Computed values

rhombohedral Rb3B6O10Cl (space group No. 160) by r2SCAN → magnitude of C_Q(Cl) 1.51 MHz, frequency of the uppermost Cl NQR line 0.753 MHz
monoclinic Pb4Sb6S13 (space group No. 12) by r2SCAN + spin-orbit coupling → magnitude of the valence-band spin splitting 0.00 meV, valence-band linear Rashba/Dresselhaus spin-splitting coefficient 0.00 eV Å, spin splitting of the conduction band 0.00 meV, conduction band spin splitting parameter α_c 0.00 eV Å
orthorhombic PbMnPa2O8 (space group No. 65) by r2SCAN → mean Mn spin magnetic moment including the spin polarization it induces 3.2 μ_B
rhombohedral NiPd4 (space group No. 166) by r2SCAN → average Bader volume per Ni atom 11.1 Å³, average Bader volume per Pd atom 15.0 Å³
Sr2OsH6 (space group Fm-3m) by r2SCAN → V_zz(Sr) 0.00 ×10²¹ V/m², V_zz(Os) 0.00 ×10²¹ V/m², V_zz(H) 1.02 ×10²¹ V/m², EFG asymmetry parameter η at the H site 0.00, magnitude of C_Q(H) 0.070 MHz, frequency of the uppermost H NQR line 0.053 MHz
Li2CuNbS4 (space group Pmn21) by r2SCAN → energy offset between the first and second valence bands 0.00 eV
monoclinic Rb3CeF6 (space group No. 14) by r2SCAN+U → average Bader volume per Rb atom 27.1 Å³, average Bader volume per Ce atom 18.5 Å³, average Bader volume per F atom 19.2 Å³
tetragonal Ba8P5H (space group No. 82) by HSE06 → computed band gap 1.91 eV